Simulation summary

r2SCAN+D4 gives wurtzite aluminum antimonide (+1% biaxial strain in the (11-20) plane) an energy difference ΔE with respect to the unstrained lattice of 2.149 meV/atom and a mean biaxial stress (tension positive) of 1.175 GPa.
PET-OMAD-S (machine-learned potential) gives Ag3Sb (Pmm2) (+1% biaxial strain in the (001) plane) an energy difference ΔE with respect to the unstrained lattice of 0.885 meV/atom and a mean biaxial stress (tension positive) of 0.738 GPa.
DFT-PBE predicts that Cu2InGaO4 (Pnnm, orthorhombic) (+2% biaxial strain in the (100) plane) has an energy difference ΔE with respect to the unstrained lattice of 8.335 meV/atom and a mean biaxial stress (tension positive) of 5.308 GPa.
DFT-PBEsol predicts that AlAsO4 (aluminum arsenate) (I-4, tetragonal) (-3% uniaxial strain along [001]) has an energy difference ΔE with respect to the unstrained lattice of 1.637 meV/atom and a σ (uniaxial, tension positive) of -0.917 GPa.
optB88-vdW predicts that WMoS2Te2 (P3m1) (+2.25% shear strain between [1-100] and [0001]) has an energy difference ΔE with respect to the unstrained lattice of 0.463 meV/atom and a shear component of the stress tensor of 0.306 GPa.
MACE-MPA-0 (machine-learned potential) gives NaLiTi2O4 (C2/m, monoclinic) (-2% biaxial strain in the (001) plane) an energy difference ΔE with respect to the unstrained lattice of 6.872 meV/atom and a mean biaxial stress (tension positive) of -5.487 GPa.
GFN1-xTB (tight binding) gives B20 CoSi (P213) (+1.5% biaxial strain in the (111) plane) an energy difference ΔE with respect to the unstrained lattice of 4.306 meV/atom and a mean biaxial stress (tension positive) of 3.925 GPa.
DFT-PBE gives Cu2InAlSe4 (I-4, tetragonal) (-1.5% uniaxial strain along [100]) (remark: doubtful: it includes the strain energy of another functional's geometry) an energy difference ΔE with respect to the unstrained lattice of 2.258 meV/atom.
GFN1-xTB (tight binding) predicts that Bi2Se (P-3m1, trigonal) (+3.6% uniaxial strain along [11-20], other dimensions held) (remark: doubtful: it relaxed to a cell whose proportions differ from the given one's by over 8%) has an energy difference ΔE with respect to the unstrained lattice of -8.066 meV/atom and a σ (uniaxial, tension positive) of 0.894 GPa.
DFT-PBEsol gives CdZnSn4O10 (Amm2, orthorhombic) (-1% biaxial strain in the (010) plane) an energy difference ΔE with respect to the unstrained lattice of 2.279 meV/atom and a mean biaxial stress (tension positive) of -2.396 GPa.
SevenNet-0 (machine-learned potential) predicts that Na2FeO3 (Cmc21) (+0.5% biaxial strain in the (001) plane) has an energy difference ΔE with respect to the unstrained lattice of 0.140 meV/atom and a mean biaxial stress (tension positive) of 0.320 GPa.
DFT-PBE predicts that beta-NaS (P63/mmc) (+1% biaxial strain in the (0001) plane) has an energy difference ΔE with respect to the unstrained lattice of 1.010 meV/atom and a mean biaxial stress (tension positive) of 0.702 GPa.
PET-OMat-S+D3(BJ) (machine-learned potential) gives In5Al2PAs6 (Imm2) (-1.5% biaxial strain in the (001) plane, other dimensions held) an energy difference ΔE with respect to the unstrained lattice of 5.084 meV/atom and a mean biaxial stress (tension positive) of -2.139 GPa.
PET-MAD-S 1.6 (machine-learned potential) gives SrPbCl4 (R-3m, rhombohedral) (+4.5% uniaxial strain along [11-20]) an energy difference ΔE with respect to the unstrained lattice of 5.253 meV/atom and a σ (uniaxial, tension positive) of 1.318 GPa.
PET-MAD-S 1.6 (machine-learned potential) gives cubic perovskite barium titanate (+2% uniaxial strain along [111]) an energy difference ΔE with respect to the unstrained lattice of 4.625 meV/atom and a σ (uniaxial, tension positive) of 5.782 GPa.
CHGNet 0.3.0 (machine-learned potential) predicts that Pb4Mg4S7Se (Cm, monoclinic) (-0.5% biaxial strain in the (100) plane) (remark: doubtful: it relaxed to a cell whose proportions differ from the given one's by over 8%) has an energy difference ΔE with respect to the unstrained lattice of 0.078 meV/atom and a mean biaxial stress (tension positive) of -0.077 GPa.
DFT-PBEsol predicts that Al2PBi (P3m1, trigonal) (+1.6% biaxial strain in the (11-20) plane) has an energy difference ΔE with respect to the unstrained lattice of 4.519 meV/atom and a mean biaxial stress (tension positive) of 1.705 GPa.
CHGNet 0.3.0 (machine-learned potential) predicts that a nanosheet of ordered GeS0.5Se0.5 (+2% uniaxial strain in its plane, at right angles to a shortest lattice vector, other dimensions held) (remark: doubtful: it relaxed to a cell whose proportions differ from the given one's by over 8%) has an energy difference ΔE with respect to the unstrained lattice of 0.442 meV/atom and an in-plane uniaxial stress (+ tensile, − compressive) of 0.155 N/m.
DFT-PBE predicts that CdSnO3 (cadmium metastannate) (Cm, monoclinic) (+1% biaxial strain in the (100) plane) has an energy difference ΔE with respect to the unstrained lattice of 2.252 meV/atom and a mean biaxial stress (tension positive) of 2.876 GPa.
CHGNet 0.3.0+D3(BJ) (machine-learned potential) predicts that ordered In0.75Al0.25As (R3m, rhombohedral) (-0.75% biaxial strain in the (0001) plane) has an energy difference ΔE with respect to the unstrained lattice of 0.254 meV/atom and a mean biaxial stress (tension positive) of -0.209 GPa.
SevenNet-l3i5+D3(BJ) (machine-learned potential) predicts that SrSbSe2F (P4/nmm, tetragonal) (+2.4% biaxial strain in the (001) plane, other dimensions held) has an energy difference ΔE with respect to the unstrained lattice of 11.40 meV/atom and a mean biaxial stress (tension positive) of 3.005 GPa.
DFT-PBEsol gives Ga3AsSb2 (I-4m2, tetragonal) (+2.4% uniaxial strain along [001], other dimensions held) an energy difference ΔE with respect to the unstrained lattice of 3.846 meV/atom and a σ (uniaxial, tension positive) of 2.061 GPa.
GFN1-xTB (tight binding) predicts that ordered W0.5Mo0.5S2 (P-6m2, hexagonal) (+3% biaxial strain in the (0001) plane) (remark: doubtful: it relaxed to a cell whose proportions differ from the given one's by over 8%) has an energy difference ΔE with respect to the unstrained lattice of 19.63 meV/atom and a mean biaxial stress (tension positive) of 5.788 GPa.
PET-MAD-S 1.6 (machine-learned potential) predicts that ThCr2Si2-type SrPd2Sb2 (+1.5% biaxial strain in the (001) plane) has an energy difference ΔE with respect to the unstrained lattice of 2.721 meV/atom and a mean biaxial stress (tension positive) of 1.217 GPa.